DFT results

At the LC-ωPBE-D3(BJ)/SMD//B3LYP-D4 level, the aqueous-phase reaction of H2O2 with the titanium silicate model cluster Ti(OH)3–OSi(OH)3 that breaks the Ti–O bond but preserves the O–O bond (explicit solvation by 3 further H2O, 1 mol dm⁻³ etchant, mechanism in which the metal first coordinates the new ligand) (remark: this method missed its lab check; the metal has fewer neighbors than in many solids, so may react far more easily than its film; the metal may hold too few waters; ωB97M-V's barriers on metals are below measured ones; forms with a further bridge, which can be much lower, were left out) shows a Gibbs energy barrier at 25 °C (largest rise from the reactants or any minimum reached first) of 38.3 kJ/mol and a log10 of the Eyring rate per bond in s⁻¹ (25 °C, 1 mol/L of etchant) of 6.1.